1. SiSSe (space group P21/c): r2SCAN+D3(BJ) E_form -0.67 eV/atom
2. Ba2Ag2Al (space group Immm): r2SCAN+SOC E_form -0.25 eV/atom
3. Pd2AuIn (space group P4/mmm): AM05 E_form -0.45 eV/atom
4. cesium aluminum telluride CsAlTe2 (space group C2): r2SCAN (remark: doubtful) E_form -0.99 eV/atom
5. Sr-Ca-Ag compound Sr2CaAg3 (space group P4/mmm): OFR2 (remark: doubtful: it includes the strain energy of another functional's geometry) E_form -0.21 eV/atom
6. yttrium zirconium phosphide YZrP2 (space group R-3m): r2SCAN E_form -1.71 eV/atom
7. Ca2MnO3 (space group Immm): PBEsol E_form -2.41 eV/atom
8. magnesium zinc telluride MgZnTe2 (space group Pmn21): PBEsol E_form -0.59 eV/atom
9. indium aluminum gallium selenide InAlGa2Se6 (space group Cm): MACE-MPA-0+D3(BJ) (machine-learned potential) E_form -0.60 eV/atom
10. ZnGaAlSeTe3 (space group P1): HSE06 E_form -0.62 eV/atom
11. In5Ni (space group P4/mmm): OFR2 E_form 0.00 eV/atom
12. Ti-Ta-Al compound TiTaAl2 (space group Cmmm): HSE06 (remark: doubtful: it includes the strain energy of another functional's geometry) E_form -0.40 eV/atom